Simulation summary

rVV10 gives SbI3 (P-31m, No. 162) a polycrystalline shear modulus in the Voigt-Reuss-Hill approximation of 7.27 GPa, an aggregate Young's modulus Y (VRH) of 18.75 GPa, a C11 of 30.29 GPa, a C12 of 10.20 GPa and a C13 of 8.09 GPa.
PET-OMat-S (machine-learned potential) predicts that CoB2PbO6 (R-3, No. 148) has a polycrystalline shear modulus in the Voigt-Reuss-Hill approximation of 58.50 GPa, an aggregate Young's modulus Y (VRH) of 150.6 GPa, a C11 of 243.4 GPa, a C12 of 93.09 GPa, a C13 of 69.99 GPa and a C33 of 149.2 GPa.